Calculated properties

formula & symmetry & case & functional & result \\
\hline
LaSi₄C₄ & P6̄m2, no. 187 & - & PBEsol & formation energy 0.25 eV per atom \\
Si₈C₂SnGe₅ & Fmm2, no. 42 & shear strain of +1.5% between the [100] and [010] directions & SOGGA11 & density of states within about 0.4 eV of the Fermi energy 0.170 states/eV per atom \\